Simulation summary

* CaRb2Cl2I2 [#139], (001)-plane biaxial strain: +2%: PBEsol lowest zone-center optical phonon frequency (negative if imaginary) 29.87 cm^-1, ε∞ (isotropic average) 2.979, long-wavelength refractive index n∞ averaged over polarisation directions 1.726, birefringence (ne − no) 0.045
* NiAs-type SnPt [#194], (0001)-plane biaxial strain: -1.5%: HISS lowest zone-center optical phonon frequency (negative if imaginary) 89.08 cm^-1